When ZnSe (F-43m) with I on 3.12% of the Se sites (6.9×10²⁰ cm⁻³) (periodic array of neutral dopants, at the undoped r2SCAN lattice, no spin-orbit coupling) is calculated with HSE06 on r²SCAN geometries (remark: not checked against measurements), the doping-induced valence band edge shift (aligned at the host cores) is -0.053 eV, the valence-band-edge spectral weight after doping is 98 %, the VBM weight on I is 1.6 %, the dopant-induced CB edge shift (host-core reference) is -0.089 eV, the fraction of spectral weight preserved at the conduction band edge is 99 % and the I share of the CB edge is 1.0 %. When a Si atom (bonded to 3 Si at 2.34 to 2.48 Å; 2.0 Å from the defect's centre; 7.7 Å into the Si0.5Ge0.5 from the other interface) at a Ge vacancy (charge 0; 7.8 Å into the Si0.5Ge0.5 from the interface) in a stack of Si0.5Ge0.5 grown pseudomorphically on Si(001) is calculated with PBEsol ΔSCF on HSE06 geometries (remark: atoms' shifts narrowly missed their lab check; one small model of the interface; the frozen core made Si's shifts 12% too large in test molecules), the Si 2p core-level shift (CLS) referenced to the same atom in the defect-free cell is -0.07 eV, the Si 2p binding-energy shift excluding final-state screening, vs. the same atom with no defect is 0.32 eV and the ΔEB^final(Si 2p), screening term only, vs. the same atom without the defect is -0.39 eV. When the post-reaction complex of the ligand exchange InF3 + SnCl4 → InClF2 + SnCl3F in the gas phase (2S+1 = 1) is calculated with ωB97X-D3(BJ), the entropy difference ΔS vs. free reactants (298 K, 1 bar) is -148.1 J/(mol K), the r(F–Sn) for the extra bond linking the two reactants is 2.15 Å, the Mayer bond order of the additional F–Sn bond between the two reactants is 0.41 and the sum of Hirshfeld charges on the atoms of the first reactant is -0.01 e. When a surface O atom (bonded to H and Zn, and to Ga of the adsorbate; donating an H bond to O; level with the adsorbate-free surface's top heavy atom) beside the adsorbed product of the step O-H* + GaMe3 → O-GaMe2* + CH4 on hydroxylated wurtzite-phase ZnO(10-10) carrying 3.0 terminal and 3.0 bridging OH with 3.0 co-adsorbed H2O per nm² (coverage 0.75 × 10¹⁴ cm⁻²) is calculated with PBEsol ΔSCF on r²SCAN+rVV10 geometries (remark: its lab check passed, but had no case like this; the product may have lower forms), the BE(O 1s) relative to E_vac of the surface prior to adsorption (single-line experimental calibration) is 535.91 eV and the O 1s chemical shift referenced to the substrate's own O 1s line is 0.87 eV. When a free-standing 2.9 nm thick (100) film of AuAl2 [Fm-3m] (19 atomic layers, both faces Al-terminated) is calculated with r²SCAN, the geometry-optimised interlayer separation (layers 1 and 2 from the top) is 1.472 Å, the geometry-optimised interlayer separation (layers 2 and 3 from the top) is 1.495 Å and the geometry-optimised interlayer separation (layers 3 and 4 from the top) is 1.507 Å. We ran LC-ωPBE-D3(BJ)/SMD//B3LYP-D4 on the aqueous cleavage of the In-As bond of In(OH)2(H2O)-AsH2 (a cluster model of InAs) by water (1 further explicit water, in pure water, hydrolysis) (remark: this method missed its lab check; the change with temperature is unreliable; the metal has fewer neighbors than in many solids, so may react far more easily than its film; the metal may hold too few waters; ωB97M-V's barriers on metals are below measured ones) and found that its base-10 logarithm of the per-bond Eyring rate (s⁻¹) in neat water at 80 °C is -1.3 and its base-10 logarithm of the per-bond Eyring rate (s⁻¹) in neat water at 160 °C is 0.0. When the gas-phase ligand exchange MoH2Cl2 + AlH3 → MoH3Cl + AlH2Cl is calculated with PBE0-D3(BJ)//ωB97X-D3(BJ) (remark: not checked against measurements), the H(products) − H(reactants) at 298 K is -10.6 kJ/mol. When the [-111]-oriented step edge on the (211) face of cubic tungsten (W) [Im-3m] (average over 8-fold coordinated W atoms (neighbors within 3.28 Å) on the stepped (734) surface with 15.6 Å wide terraces and unreconstructed single-layer steps) is calculated with GGA-PBEsol, the displacement u⊥ from the bulk lattice site (normal to the vicinal plane, positive outwards) is -0.18 Å, the average bond length change relative to bulk is -2.6 % and the centre of the occupied d band (εd − EF) is -2.25 eV. When (Ga, Lu)-codoped w-AlN with Ga on 16.7% and Lu on 16.7% of cation sites (zero stress, single Al32Ga8Lu8N48 SQS, homogeneous polarization switching via the nonpolar h-BN-like phase) is calculated with DFT-LDA (remark: not checked against measurements), the ΔEsw (switching barrier) is 200.7 meV per formula unit, the energy difference between the reversed and initial states at fixed dopant positions is 0.2 meV per formula unit and the spontaneous polarisation along c, taken as half the switched charge is 124.1 μC cm⁻². We ran r²SCAN+rVV10 on Ti_2 supported on β-Si3N4 (10-10) with 4.5 NH2 per nm² and 4.5 NH per nm² (lowest-energy flat-lying configuration) (remark: the flat form isn't level) and found that its d_min(Ti-Ti) in the cluster is 2.05 Å, its d_min to surface N is 2.25 Å, its total Bader charge of the cluster is 0.43 e, its net Hirshfeld spin moment of the cluster is 1.8 μB and its cluster adhesion energy referenced to the unrelaxed gas-phase cluster in its supported shape (positive means bound) is 2.43 eV. We ran r²SCAN on an As vacancy near the HfO2/Ga-terminated GaAs(001) interface (7.6 Å into the GaAs from interface 1, the upper cation-terminated (001) face of GaAs against HfO2, site bonded to 4 Ga) (remark: one site in one model; shallow levels aren't counted; the defect moves or rebonds away from this site) and found that its thermodynamically stable charge state for EF at the GaAs valence band maximum is 1 e and its lowest-energy charge state with the Fermi level at the GaAs CBM is -3 e. We ran r²SCAN on an H atom (neighbours Zn at 1.75 Å (which has 3 O), Zn at 1.94 Å (4 O), Zn at 2.05 Å (4 O); nearest O at 2.58 and 2.76 Å) at an O vacancy holding one H (charge -1; as H on metal; the missing O was bonded to 1 In and 3 Zn; nearest metals Zn at 1.7 Å, Zn at 1.9 Å, In at 2.0 Å, Zn at 2.1 Å and Zn at 3.3 Å) in amorphous In-Ga-Zn oxide (In:Ga:Zn = 3:1:2) (remark: such values missed their lab check, which had only other elements; a learned potential made the glass; it may ionize in a larger cell; metals trap two of the electrons, and in HSE06 such forms are almost never as stable as charge +1) and found that its NQCC C_Q for ²H is 0.042 MHz and its quadrupole asymmetry parameter η is 0.51. We ran a mean-field microkinetic model on optB88-vdW//rev-vdW-DF2 (worse than guessing on published processes) on thermal ALD of CuAl on Al/Cu-terminated η2-CuAl(001) (axes b < c < a) from [Cu(iPr-amd)]2, then AlH(CH3)2 (doses: 10 Pa for 2 s then 100 Pa for 10 s, with 5 s purges, iPr-amd: N,N'-diisopropylacetamidinate) (remark: this model missed its lab check; growth from the precursor alone may be false; the precursor already loosens a ligand as it lands; the model has no sink for the precursor's carbon, so any that stays limits growth; the cycles deposit an excess of the co-reactant's metal, off the film's composition, with solid AlN favoured; the co-reactant alone keeps depositing its own metal) and found that its net Al growth per cycle at 300 °C is 210000 atoms/nm², its net Cu growth per cycle at 300 °C is 1.7 atoms/nm², its net Al growth per cycle at 400 °C is 2.2e+06 atoms/nm² and its net Cu growth per cycle at 400 °C is 4.2 atoms/nm². We ran rev-vdW-DF2 on the elementary step CH3OH(ad) → CH3O(ad) + H(ad) on acac-modified Rh(111) (ligand density 1.3 nm⁻²) (1.57 nm² cell, acac: acetylacetonate) and found that its breaking O-H bond distance at the TS is 1.54 Å, its magnitude of the TS imaginary frequency with the slab atoms held fixed is 672 1/cm, its Q_ads^TS (Bader, net) is -0.28 e and its ZPVE correction to the forward barrier height is -0.24 eV. We ran r²SCAN+rVV10 on an isolated Sb adatom on Cl-terminated Si(100)-(2×1) (one Cl per dimer atom) (remark: not checked against measurements; the adatom is metastable, as it's lower once it enters or rearranges the surface) and found that its Ead, free-atom reference (negative for exothermic adsorption) is -0.154 eV. When an O atom (bonded to 3 In and 1 Zn; 3.53 Å from the defect) at interstitial H (charge +1; as a hydroxyl; nearest metals In at 2.5 Å, Ga at 2.6 Å, Zn at 2.6 Å, In at 2.6 Å and In at 2.7 Å) in a-In–Ga–Zn–O with cation ratio In:Ga:Zn = 3:1:1 is calculated with HSE06 on r²SCAN geometries (remark: such values missed their lab check; a learned potential made the glass), the electric quadrupole coupling constant C_Q of the O-17 nucleus is -1.54 MHz. We ran HSE06 on r²SCAN geometries on an O atom (bonded to 2 Ga and 1 Zn; to 2 Ga and 2 Zn without the defect; 1.51 Å from the defect) at interstitial H (charge -1; as a hydroxyl; nearest metals Ga at 2.2 Å, Zn at 2.4 Å, Zn at 2.5 Å, Ga at 2.5 Å and Zn at 2.6 Å) in a-In–Ga–Zn–O with cation ratio In:Ga:Zn = 1:2:1 (remark: such values missed their lab check; a learned potential made the glass; metals trap two of the electrons, and in HSE06 such forms are almost never as stable as charge +1; includes a lasting rearrangement of the glass) and found that its electric quadrupole coupling constant C_Q of the O-17 nucleus is -4.67 MHz. We ran r²SCAN on an O atom (bonded to 2 In and 1 Ga; 3.54 Å from the defect) at interstitial H (charge -1; as a hydroxyl; nearest metals In at 2.6 Å, In at 2.6 Å, In at 2.7 Å, In at 2.8 Å and In at 3.1 Å) in amorphous In-Ga-Zn oxide (In:Ga:Zn = 10:1:1) (remark: such values missed their lab check; a learned potential made the glass; it may ionize in a larger cell; metals trap two of the electrons, and in HSE06 such forms are almost never as stable as charge +1) and found that its electric quadrupole coupling constant C_Q of the O-17 nucleus is 3.43 MHz and its quadrupole asymmetry parameter η is 0.88. We ran LAK with a full core hole on r²SCAN geometries on an O atom (neighbours Ga at 1.89 Å (which has 4 O), Ga at 1.91 Å (4 O), Ga at 1.96 Å (5 O); 2.47 Å from the defect) at an O vacancy (charge +2; the missing O was bonded to 3 Ga; nearest metals Ga at 2.2 Å, Ga at 2.2 Å, Ga at 2.8 Å, Ga at 3.3 Å and Zn at 3.4 Å) in amorphous gallium zinc oxide with an atomic Ga:Zn ratio of 2:1 (spectral broadening 1 eV, measured ZnO peak used as the energy calibration standard) (remark: not checked against measurements; a learned potential made the glass; includes a lasting rearrangement of the glass) and found that its peak absorption cross section at the oxygen K edge (1st peak out of 3) is 0.89 Mb, its X-ray absorption cross-section σ at the 2nd of 3 O K-edge peaks is 0.91 Mb and its σ_peak (O K-edge XAS, peak 3 of 3) is 0.66 Mb. When a single Ag adatom at an A step (with a square microfacet) of Ti(0001) is calculated with transition-state theory on RPBE with PBEsol's prefactor (remark: the same calculation in r2SCAN+rVV10 missed its lab check on barriers), the hop frequency per pathway along the bottom of the step at 25 °C is 2.2e+09 s⁻¹, the hop frequency per pathway along the bottom of the step at 100 °C is 8.5e+09 s⁻¹, the hop frequency per pathway along the bottom of the step at 250 °C is 4e+10 s⁻¹ and the hop frequency per pathway along the bottom of the step at 400 °C is 9.6e+10 s⁻¹. We ran LAK ΔSCF on r²SCAN geometries on an O atom (of a hydroxyl; neighbours Ga at 1.94 Å (which has 4 O), Ga at 2.04 Å (6 O), In at 2.46 Å (3 O); H at 0.982 Å; 0.98 Å from the defect) at interstitial H (charge -1; as a hydroxyl; nearest metals Ga at 2.5 Å, Ga at 2.6 Å, In at 2.9 Å, In at 3.1 Å and Ga at 3.3 Å) in amorphous indium gallium oxide with an atomic In:Ga ratio of 1:2 (remark: a learned potential made the glass; it may ionize in a larger cell; metals trap two of the electrons, and in HSE06 such forms are almost never as stable as charge +1; without the cell's charged background, about 0.2 eV higher per unit of positive charge) and found that its O 1s core-level binding energy shift relative to the O average in the defect-free film is 1.61 eV. We ran HSE on a V_O–2H complex near the o-HfO2(100)/a-SiO2 interface (in orthorhombic HfO2, 0.3 Å from interface 1) (remark: one site in one model; a metastable level; the passivant doesn't stay bonded at the defect; includes a wider rearrangement of the stack; its depth differs with its charge; this method missed its lab check) and found that its (+4/+3) charge transition level above the VBM of orthorhombic HfO2 is 4.28 eV and its (+3/+2) charge transition level above the VBM of orthorhombic HfO2 is 1.69 eV. We ran r²SCAN on a Ga atom (bonded to 4 O; 3.54 Å from the defect) at an O vacancy holding two H (charge +2; as one H on metal and a hydroxyl; the missing O was bonded to 2 In and 2 Ga; nearest metals Ga at 1.9 Å, Ga at 2.4 Å, In at 2.5 Å, In at 3.0 Å and In at 3.4 Å) in a-In–Ga–Zn–O with cation ratio In:Ga:Zn = 2:3:1 (remark: such values missed their lab check; a learned potential made the glass) and found that its ⁷¹Ga quadrupolar coupling constant C_Q is -21.9 MHz and its quadrupole asymmetry parameter η is 0.51. When Cl migration by the interstitial mechanism in Ti2AlN [P63/mmc] (in the fastest direction, within the (001) plane, under 1 bar of Cl2, as if the solution stayed dilute and no compound formed) is calculated with r²SCAN + harmonic transition-state theory (remark: not checked against measurements; one saddle of the network is mostly a move of host atoms, with an assumed prefactor), the log₁₀ of the permeability Φ (atoms m⁻¹ s⁻¹) at 100 °C is -29.4, the log₁₀ of the permeability Φ (atoms m⁻¹ s⁻¹) at 400 °C is -8.6 and the log₁₀ of the permeability Φ (atoms m⁻¹ s⁻¹) at 800 °C is 1.2.